Simulation summary

PBE gives Ni<sub>2</sub>SiO<sub>4</sub> (Fd-3m, cubic) a formation energy of -1.5 eV per atom. In the lab, it shows a formation enthalpy of -328 kcal/mol (spinel, 298 K).